First-principles data

| Compound | Space group | Functional | Remark | Result |
|---|---|---|---|---|
| tetragonal CrTaO4 | I4_1md | r²SCAN+rVV10 | - | largest local spin magnetic moment μ_spin 2.408 Bohr magnetons |
| monoclinic ScAl2GaO6 | Cm | DFT (PBEsol) | doubtful | mh* (harmonic average over directions) 2.513 mₑ |